DFT results

crystal	system	method	remark	result
Zn_Si point defect close to the interface of amorphous SiO2 on amorphous InGaZnO4	5.3 Å into the amorphous SiO2 from interface 1, at a site bonded to 4 O	r2SCAN	one site in one model; involves a charge at which the stack's own anions bond to each other; the same calculation in HSE06 missed its lab check	U_eff = E(q+1) + E(q−1) − 2E(q) at q = -1 0.78 eV
dangling bond of O3≡Ge• type near the Ge(110)/GeO2 interface	2.0 Å into the amorphous GeO2 from interface 2	r2SCAN	one site in one model; the same calculation in HSE06 missed its lab check	U_eff = E(q+1) + E(q−1) − 2E(q) at q = 0 0.63 eV
interstitial O near the orthorhombic Hf0.5Zr0.5O2(100)/amorphous SiO2 interface	3.0 Å into the orthorhombic Hf0.5Zr0.5O2 from interface 2, bonded to 1 Hf + 2 Zr at charge +1, bonded to 1 Hf + 2 Zr at charge -2	r2SCAN	one site in one model; the defect moves or rebonds away from this site; its depth differs with its charge; the same calculation in HSE06 missed its lab check	U_eff = E(q+1) + E(q−1) − 2E(q) at q = -1 -0.96 eV
As-vacancy defect close to the HfO2-on-InAs(001) interface (InAs termination: In)	5.0 Å into the InAs from interface 1, the upper cation-terminated (001) face of InAs against HfO2, at a site bonded to 4 In	r2SCAN	one site in one model; the defect moves or rebonds away from this site; not converged with the cell's size; the same calculation in HSE06 missed its lab check	U_eff = E(q+1) + E(q−1) − 2E(q) at q = -2 0.02 eV; U_eff = E(q+1) + E(q−1) − 2E(q) at q = -3 0.64 eV
a Ga vacancy near the interface of HfO2 on GaN(0001)	0.9 Å into the GaN from interface 1, the Ga face, (0001), of GaN against HfO2, at a site bonded to 3 N + 1 O	HISS	one site in one model; the defect moves or rebonds away from this site; includes a wider rearrangement of the stack; not converged with the cell's size; the same calculation in HSE06 missed its lab check	U_eff = E(q+1) + E(q−1) − 2E(q) at q = +3 1.02 eV; U_eff = E(q+1) + E(q−1) − 2E(q) at q = +2 -0.56 eV; U_eff = E(q+1) + E(q−1) − 2E(q) at q = +1 1.38 eV; U_eff = E(q+1) + E(q−1) − 2E(q) at q = 0 -1.45 eV
near-interface V_In in a pseudomorphic In0.5Ga0.5As/InP(001) heterostructure	3.7 Å into the InP from interface 1, at a site bonded to 4 P	TASK	one site in one model; the defect moves or rebonds away from this site; not converged with the cell's size; the same calculation in HSE06 missed its lab check	U_eff = E(q+1) + E(q−1) − 2E(q) at q = 0 0.14 eV; U_eff = E(q+1) + E(q−1) − 2E(q) at q = -1 -0.65 eV; U_eff = E(q+1) + E(q−1) − 2E(q) at q = -2 0.37 eV
(O2)_i in amorphous In–Ga–Zn–O (In:Ga:Zn = 1:4:1)	at a site beside a void where it rests at charge 0 as a triplet O2 molecule, with O bonded to no metal, and O bonded to In at 2.50 Å	HSE06 (relaxed in HSE06)	a learned potential made the glass; not checked against measurements, and a related check on crystals missed; one site in one model	effective two-electron correlation energy (U_eff) 0.17 eV
interstitial H close to the a-SiO2/(010)-oriented β-Ga2O3 interface	1.6 Å into the amorphous SiO2 from interface 2, bonded to 1 O at charge +1, bonded to 1 Ga at charge -1	HISS	one site in one model; includes a wider rearrangement of the stack; the H stays a proton, with its electrons on the stack's own atoms; its depth differs with its charge; the same calculation in HSE06 missed its lab check	U_eff = E(q+1) + E(q−1) − 2E(q) at q = 0 -2.42 eV
N vacancy near the interface of Si3N4 on polar Al0.25Ga0.75N surfaces	5.0 Å into the amorphous Si3N4 from interface 1, the metal face, (0001), of Al0.25Ga0.75N against Si3N4, at a site bonded to 3 Si	r2SCAN	one site in one model; includes a wider rearrangement of the stack; the carrier is trapped on other atoms nearby; its rebonding leaves an atom further out short of a bond; the same calculation in HSE06 missed its lab check	U_eff = E(q+1) + E(q−1) − 2E(q) at q = +2 -0.35 eV
As vacancy close to the interface between Al2O3 and the As-terminated GaAs(001) surface	6.5 Å into the GaAs from interface 1, the upper As-terminated (001) face of GaAs against Al2O3, at a site bonded to 4 Ga	TASK	one site in one model; the same calculation in HSE06 missed its lab check	U_eff = E(q+1) + E(q−1) − 2E(q) at q = +2 -0.47 eV; U_eff = E(q+1) + E(q−1) − 2E(q) at q = +1 1.30 eV
interstitial C near the interface of nitrided SiO2 on the polar faces of 4H-SiC	0.6 Å into the amorphous SiO2 from interface 2, the C face, (000-1), of 4H-SiC against nitrided SiO2, bonded to 1 C + 3 Si at charge +2, bonded to 1 C + 2 Si at charge -4	r2SCAN	one site in one model; includes a wider rearrangement of the stack; its rebonding leaves an atom further out short of a bond; the defect moves or rebonds away from this site; the same calculation in HSE06 missed its lab check	U_eff = E(q+1) + E(q−1) − 2E(q) at q = -1 0.33 eV
O vacancy near the interface of HfO2/SiO2 on Si(001)	4.6 Å into the amorphous HfO2 from interface 3, the second interface of SiO2 with HfO2, at a site bonded to 3 Hf	HSE06	one site in one model; includes a wider rearrangement of the stack; not converged with the cell's size; a lower structure may be missing; this method missed its lab check	U_eff = E(q+1) + E(q−1) − 2E(q) at q = +1 -0.91 eV
vacancy on the Si site near the interface of SiO2 and relaxed Si0.25Ge0.75 (001)	0.2 Å into the amorphous SiO2 from interface 1, at a site bonded to 2 O + 2 Si	r2SCAN	one site in one model; the defect moves or rebonds away from this site; includes a wider rearrangement of the stack; not converged with the cell's size; the same calculation in HSE06 missed its lab check	U_eff = E(q+1) + E(q−1) − 2E(q) at q = -1 -0.40 eV
Si_Hf point defect close to the interface of amorphous HfO2 on amorphous In3GaZn2O8	0.2 Å into the amorphous In3GaZn2O8 from interface 1, at a site bonded to 6 O	HISS	one site in one model; includes a wider rearrangement of the stack; involves a charge at which the stack's own anions bond to each other; not converged with the cell's size; the same calculation in HSE06 missed its lab check	U_eff = E(q+1) + E(q−1) − 2E(q) at q = +1 -1.03 eV
self-trapped holes (a peroxide at charge +2) in amorphous In-Zn oxide (In:Zn = 5:1)	on atoms within a few Å of an O site at the top of the valence band, originally bonded to In at 2.16 Å, In at 2.16 Å, In at 2.25 Å, In at 2.49 Å	HSE06 (relaxed in HSE06)	a learned potential made the glass; not checked against measurements, and a related check on crystals missed; one site in one model	effective two-electron correlation energy (U_eff) -0.50 eV
near-interfacial O_i defect in an a-ZrO2/a-Al2O3 stack	2.7 Å into the amorphous ZrO2 from interface 1, bonded to 1 Al + 1 O at charge +2, bonded to 3 Al at charge -2	TASK	one site in one model; includes a wider rearrangement of the stack; the defect moves or rebonds away from this site; not converged with the cell's size; its depth differs with its charge; the same calculation in HSE06 missed its lab check	U_eff = E(q+1) + E(q−1) − 2E(q) at q = 0 0.32 eV; U_eff = E(q+1) + E(q−1) − 2E(q) at q = -1 0.05 eV
near-interface V_Al in a pseudomorphic Al0.5Ga0.5N/GaN(0001) heterostructure	1.6 Å into the Al0.5Ga0.5N from interface 1, the Ga face, (0001), of GaN against Al0.5Ga0.5N, at a site bonded to 4 N	HSE06	one site in one model; the defect moves or rebonds away from this site; this method missed its lab check	U_eff = E(q+1) + E(q−1) − 2E(q) at q = +3 1.05 eV
In-vacancy defect close to the Al2O3-on-In0.5Ga0.5As(001) interface (In0.5Ga0.5As termination: As)	8.4 Å into the In0.5Ga0.5As from interface 2, the lower As-terminated (001) face of In0.5Ga0.5As against Al2O3, at a site bonded to 4 As	HISS	one site in one model; the defect moves or rebonds away from this site; not converged with the cell's size; the same calculation in HSE06 missed its lab check	U_eff = E(q+1) + E(q−1) − 2E(q) at q = +2 -0.41 eV; U_eff = E(q+1) + E(q−1) − 2E(q) at q = +1 0.91 eV
near-interfacial O_i defect in an a-HfO2/a-InGa3Zn2O8 stack	1.0 Å into the amorphous InGa3Zn2O8 from interface 2, bonded to 1 Hf + 1 In + 2 O at charge +2, bonded to 2 Hf + 1 In at charge -2	HISS	one site in one model; the defect moves or rebonds away from this site; the same calculation in HSE06 missed its lab check	U_eff = E(q+1) + E(q−1) − 2E(q) at q = 0 2.04 eV
phosphorus vacancy near the heterointerface of pseudomorphic In0.5Ga0.5P grown on GaAs(001)	0.7 Å into the In0.5Ga0.5P from interface 1, at a site bonded to 3 Ga + 1 In	HSE06	one site in one model; not converged with the cell's size; this method missed its lab check	U_eff = E(q+1) + E(q−1) − 2E(q) at q = 0 0.05 eV; U_eff = E(q+1) + E(q−1) − 2E(q) at q = -1 0.59 eV
N_O point defect close to the interface of amorphous Al2O3 on amorphous In3GaZn2O8	0.1 Å into the amorphous In3GaZn2O8 from interface 1, at a site bonded to 1 Al + 1 Ga + 1 In	HSE06	one site in one model; includes a wider rearrangement of the stack; not converged with the cell's size; an unsure charge correction; its depth differs with its charge; this method missed its lab check	U_eff = E(q+1) + E(q−1) − 2E(q) at q = +4 0.80 eV; U_eff = E(q+1) + E(q−1) − 2E(q) at q = +3 0.69 eV; U_eff = E(q+1) + E(q−1) − 2E(q) at q = +2 -0.15 eV
near-interface hydrogen interstitial in a-HfO2/ML-WS2	0.4 Å into the monolayer WS2 from interface 1, bonded to 1 O at charge +1, bonded to 1 Hf at charge -1	r2SCAN+rVV10	one site in one model; its depth differs with its charge; the same calculation in HSE06 missed its lab check	U_eff = E(q+1) + E(q−1) − 2E(q) at q = 0 -3.34 eV
arsenic on the silicon site near the SiO2/Si3N4 interface	1.1 Å into the amorphous SiO2 from interface 2, at a site bonded to 1 N + 3 O	r2SCAN	one site in one model; the same calculation in HSE06 missed its lab check	U_eff = E(q+1) + E(q−1) − 2E(q) at q = 0 0.42 eV
interstitial O near the interface of SiO2 on Si(001) (model 3)	0.1 Å into the Si from interface 1, bonded to 2 Si at charge 0, bonded to 2 Si at charge -2	TASK	one site in one model; its rebonding leaves an atom further out short of a bond; the same calculation in HSE06 missed its lab check	U_eff = E(q+1) + E(q−1) − 2E(q) at q = -1 -2.86 eV